{"formula": "BaYCuS3", "sg": "Cmcm, No. 63", "case": "sheared by +2.25% between the [001] and [010] axes", "xc": "r²SCAN", "remark": "without LO-TO splitting", "ω_max(Γ) [cm^-1]": 318}
{"formula": "MoPt2Ni", "sg": "P4/mmm, No. 123", "xc": "PBEsol+DMFT", "largest long-lived d-shell local moment in the paramagnetic state [Bohr magnetons]": 0.692, "largest unscreened (instantaneous) d-shell local moment [Bohr magnetons]": 1.937, "QP mass enhancement": 1.423}
{"formula": "FeRh2In", "sg": "Fm-3m, No. 225", "xc": "RPA@PBEsol", "remark": "doubtful: it includes the strain energy of another functional's geometry", "enthalpy of formation [eV per atom]": -0.3}
{"formula": "Al3B2As5", "sg": "Imm2, No. 44", "xc": "PET-OMat-S+D3(BJ) (machine-learned potential)", "V/N [Å3/atom]": 19}